Formula, Space group, Functional, Result
Y3CoGa3Ge2, "P-62m, No. 189", DFT (r2SCAN), number of electrons in occupied 4p states per Ga atom 2.2; barycentre of the filled part of the Ga 4p band referenced to the Fermi energy -3.62 eV; number of electrons in occupied 4s states per Ge atom 1.3; barycentre of the filled part of the Ge 4s band referenced to the Fermi energy -9.06 eV; number of electrons in occupied 4p states per Ge atom 3.0; barycentre of the filled part of the Ge 4p band referenced to the Fermi energy -2.97 eV
Pt2PdGe, Fmmm, DFT (r2SCAN), number of electrons in occupied 5d states per Pt atom 9.0; barycentre of the filled part of the Pt 5d band referenced to the Fermi energy -3.44 eV; number of electrons in occupied 4d states per Pd atom 9.3; barycentre of the filled part of the Pd 4d band referenced to the Fermi energy -3.33 eV; number of electrons in occupied 4s states per Ge atom 1.5; barycentre of the filled part of the Ge 4s band referenced to the Fermi energy -9.45 eV
Ba2ZrTiO6, "Fm-3m, No. 225", DFT (r2SCAN), number of electrons in occupied 5p states per Ba atom 5.9; occupied Ba 5p band centre relative to the VBM -10.33 eV; number of electrons in occupied 4d states per Zr atom 1.9; occupied Zr 4d band centre relative to the VBM -2.84 eV; number of electrons in occupied 3d states per Ti atom 2.0; occupied Ti 3d band centre relative to the VBM -2.87 eV
GaPaV2O8, "Cmmm, No. 65", DFT (r2SCAN), number of electrons in occupied 5f states per Pa atom 1.5; occupied Pa 5f band centre relative to the VBM -3.25 eV; number of electrons in occupied 3d states per V atom 2.9; occupied V 3d band centre relative to the VBM -3.43 eV; number of electrons in occupied 2p states per O atom 4.8; occupied O 2p band centre relative to the VBM -3.82 eV
Pd7InGa2, "I4/mmm, No. 139", DFT (r2SCAN), number of electrons in occupied 4d states per Pd atom 9.3; barycentre of the filled part of the Pd 4d band referenced to the Fermi energy -2.69 eV; number of electrons in occupied 5s states per In atom 1.1; barycentre of the filled part of the In 5s band referenced to the Fermi energy -5.96 eV; number of electrons in occupied 5p states per In atom 1.9; barycentre of the filled part of the In 5p band referenced to the Fermi energy -3.60 eV
LaMn2GeN, "Cmcm, No. 63", DFT (r2SCAN), number of electrons in occupied 5d states per La atom 1.8; occupied La 5d band centre relative to the VBM -3.09 eV; number of electrons in occupied 4f states per La atom 0.2; occupied La 4f band centre relative to the VBM -2.14 eV; number of electrons in occupied 3d states per Mn atom 5.5; occupied Mn 3d band centre relative to the VBM -3.16 eV
K2PaPuSe4, "P2/m, No. 10", r2SCAN+rVV10, number of electrons in occupied 3p states per K atom 6.0; barycentre of the filled part of the K 3p band referenced to the Fermi energy -15.21 eV; number of electrons in occupied 6d states per Pa atom 2.4; number of electrons in occupied 5f states per Pa atom 1.9; barycentre of the filled part of the Pa 5f band referenced to the Fermi energy -1.13 eV; number of electrons in occupied 6d states per Pu atom 1.9
Ra3HfSn2O9, "P-3m1, No. 164", DFT (r2SCAN), number of electrons in occupied 2p states per O atom 5.2; occupied O 2p band centre relative to the VBM -1.57 eV